First-principles data

Si(100)-(2×1) with one Si–NH2 and one Si–H per dimer and all Si–NH2 sites along the same edge of the row, reaction Si-H* + aniline → Si-NHPh* + H2, 1.18 nm² supercell, gas pressure 10 Pa; transition-state theory on r²SCAN+rVV10 (remark: this method missed its lab check on sticking probabilities; with estimated vibrations); common logarithm of the net per-site reaction rate in s⁻¹ at 150 °C, competition from other reactions ignored -16.7; common logarithm of the net per-site reaction rate in s⁻¹ at 250 °C, competition from other reactions ignored -13.8; common logarithm of the net per-site reaction rate in s⁻¹ at 350 °C, competition from other reactions ignored -11.8; common logarithm of the net per-site reaction rate in s⁻¹ at 450 °C, competition from other reactions ignored -10.4
O vacancy occupied by a single H atom in amorphous In-Ga-Zn-O (In:Ga:Zn = 5:1:6), site mean; HSE06 (relaxed in HSE06) + transition-state theory with r²SCAN prefactors (remark: a learned potential made the glass; not checked against measurements; in r2SCAN it would probably ionise first at some sites); log10(rate/s⁻¹) at T = 100 °C, metal-bound H hopping to another metal by the lowest-barrier path, charge +1 -5.6; log10(rate/s⁻¹) at T = 250 °C, metal-bound H hopping to another metal by the lowest-barrier path, charge +1 -0.3; log10(rate/s⁻¹) at T = 400 °C, metal-bound H hopping to another metal by the lowest-barrier path, charge +1 2.7